First-principles data

- RbPdF6 (space group R-3m, No. 166): GGA-PBEsol DOS within ~0.2 eV of EF 1.356 states/eV per atom
- BaLaTi2N5 (space group P4/mmm, No. 123): LAK DOS within ~0.2 eV of EF 0.569 states/eV per atom
- Ir2Ni (space group P-3m1), +1.5% biaxial strain in the (11-20) plane, other dimensions held: r²SCAN DOS within ~0.2 eV of EF 1.237 states/eV per atom, avg. Fermi velocity vF 4.093 10⁵ m/s, strain energy 13.75 meV per atom, direction-averaged in-plane stress σip (positive for tension) 10.60 GPa
- GdGa2 (space group P6/mmm, No. 191), +3% [1-100] uniaxial strain: GGA-PBEsol DOS within ~0.2 eV of EF 0.562 states/eV per atom, avg. Fermi velocity vF 4.799 10⁵ m/s, spin polarisation near the Fermi level -25.31 %, maximum atom-resolved spin moment 6.848 μB, strain energy 8.519 meV per atom, uniaxial stress (tension positive) 4.141 GPa